According to HSE06-D3(BJ)//r2SCAN+rVV10 with a ωB97M-V cluster correction, the etch step (*O)2SiF2 + HF(g) + H2O(g) → (*O)SiF3 + *OH + H2O(g) (HF breaking the Si-O back bond, with H2O as the proton's relay; once the site has reacted with 2 HF) on bare α-quartz SiO2(0001), closed by siloxane bridges (1.44 nm² cell) (remark: not checked against measurements) has an energy change on co-adsorbing the two unreacted molecules (negative means bound) of -0.79 eV, a ΣE(isolated products) − ΣE(isolated reactants) of -0.27 eV and a reaction energy from separated reactants to adsorbed products of -0.84 eV.
At the RPBE//r2SCAN+rVV10 level, the reaction N-ZrCl3* + NH3 + NH3 → N-ZrCl2(NH2)* + NH3·HCl (co-reactant's ligand exchange; following N-H* + ZrCl4 → N-ZrCl3* + HCl; the grafted Zr is bonded to one N and three NH2 of the surface) on β-Si3N4(0001) with 6.0 surface NH2 and 6.0 surface NH species per square nanometre (1.50 nm² supercell) (remark: not checked against measurements) shows a co-adsorption energy of the two molecules in the initial state, with negative values meaning binding of -0.39 eV and a reaction energy from separated reactants to adsorbed products, before desorption of 0.33 eV.
According to r2SCAN+rVV10, the etch step (*N)(*O)2Si(OH) + H2O(g) + H2O(g) → (*O)2Si(OH)2 + *NH + H2O(g) (H2O breaking the Si-N back bond, with a second H2O as the proton's relay) on a-Si2N2O with coverages of 1.7 nm⁻² for NH2, 3.4 nm⁻² for OH and 3.4 nm⁻² for NH (Si center with bond distances of 1.62, 1.63 and 1.63 Å to O and 1.71 Å to N before reaction, 1.71 Å bond cleaved, 1.18 nm² simulation cell) (remark: not checked against measurements; one patch of a glass that a learned potential made; one site of one small amorphous model; the surface is metastable, as it has a lower form) has an energy change on co-adsorbing the two unreacted molecules (negative means bound) of -1.61 eV and a net energy change from separated reactants to separated products at the best site located of -0.48 eV.